DFT results

1. Li3Zn2 (space group R-3m): GGA-PBE volume 15.1 Å³ per atom